First-principles data

the Ni-V-Ga compound Ni₂VGa (I4/mmm) was studied in DFT (r2SCAN), where its formation energy equals -0.31 eV per atom.

Within DFT (r2SCAN), Ca2HfPt4Ga3 (P-4m2) is found to have a formation energy of -0.97 eV per atom.

Within DFT (r2SCAN), YScAl6 (P-6m2) is found to have a formation energy of -0.43 eV per atom.

B2 ZnPd (Pm3̄m) was studied in DFT (r2SCAN), where its formation energy equals -0.58 eV per atom.

Within r2SCAN+rVV10, PbEu3I8 (P3m1) is found to have a formation energy of -1.57 eV per atom.

Within DFT (r2SCAN), the Sc-Ta-Pt compound ScTaPt₂ (Amm2) is found to have a formation energy of -0.94 eV per atom.

radium cerium arsenide (RaCeAs₂) (R3̄m) was studied in r2SCAN+rVV10, where its formation energy equals -1.39 eV per atom.

Sr₅PoSe₄ (I4/m) was studied in r2SCAN+rVV10, where its formation energy equals -2.23 eV per atom.

the Co-Ni-Ga compound Co₂Ni₂Ga (R3̄m) was studied in DFT (r2SCAN), where its formation energy equals -0.11 eV per atom.

the Ti-Mn-Ga compound Ti₃Mn₄Ga (P4/mmm) was studied in DFT (r2SCAN), where its formation energy equals -0.19 eV per atom.

rhodium thallium tin sulfide (Rh₃TlSnS₂) (R3̄m) was studied in DFT (r2SCAN), where its formation energy equals -0.52 eV per atom.

Within DFT (r2SCAN), the Mn-Pd-Al compound MnPd₃Al (Cmcm) is found to have a formation energy of -0.65 eV per atom.

barium strontium tungsten oxide (Ba₂SrWO₆) (P2₁/c) was studied in DFT (r2SCAN), where its formation energy equals -3.00 eV per atom.

Within DFT (r2SCAN), the Fe-Ni-Zn compound FeNi₁₄Zn (Amm2) is found to have a formation energy of -0.02 eV per atom.

Within DFT (r2SCAN), cerium palladium antimonide (Ce₃Pd₆Sb₅) (Pmmn) is found to have a formation energy of -0.95 eV per atom.

C12H14CoF2N2O8 (C2/m) was studied in r2SCAN+rVV10, where its formation energy equals -0.64 eV per atom.

Within DFT (r2SCAN), Ga₂SeS₂ (Cc) is found to have a formation energy of -0.77 eV per atom.

Within DFT (r2SCAN), the Y-Mg-Cu compound YMgCu₂ (Amm2) is found to have a formation energy of -0.15 eV per atom.

Within DFT (r2SCAN), calcium titanium oxide (CaTi₂O₅) (Cmcm) is found to have a formation energy of -3.30 eV per atom.

KCeSiS4 (P21) was studied in r2SCAN+rVV10, where its formation energy equals -1.66 eV per atom.

Within DFT (r2SCAN), the Fe-Ir compound FeIr (C2/m) is found to have a formation energy of -0.12 eV per atom.

Within DFT (r2SCAN), the Ni-Bi compound NiBi₂ (C2/m) is found to have a formation energy of 0.02 eV per atom.

the Ti-Nb-Mo compound TiNbMo₂ (P4/mmm) was studied in DFT (r2SCAN), where its formation energy equals -0.07 eV per atom.

Within r2SCAN+U, strontium calcium copper fluoride (SrCaCu₂F₈) (I4̄) is found to have a formation energy of -3.01 eV per atom.

the Mg-Ni-Sn compound Mg₄NiSn (Immm) was studied in DFT (r2SCAN), where its formation energy equals -0.15 eV per atom.

Na2MoS4 (P21/m) was studied in r2SCAN+rVV10, where its formation energy equals -0.94 eV per atom.

the Sc-Ni-Rh-Au compound Sc₄Ni₂RhAu (R3̄m) was studied in DFT (r2SCAN), where its formation energy equals -0.69 eV per atom.

Within DFT (r2SCAN), RuZn5 (Immm) is found to have a formation energy of -0.14 eV per atom.

Within DFT (r2SCAN), the La-Co-Zn compound La₃CoZn (C2/m) is found to have a formation energy of -0.12 eV per atom.

nickel platinum fluoride (NiPtF₆) (P3̄1c) was studied in r2SCAN+U, where its formation energy equals -1.85 eV per atom.

thallium indium neptunium iodide (Tl₂InNpI₆) (R3) was studied in r2SCAN+rVV10, where its formation energy equals -0.90 eV per atom.

Within DFT (r2SCAN), the Ti-Ru-Al compound Ti₅Ru₆Al (Immm) is found to have a formation energy of -0.86 eV per atom.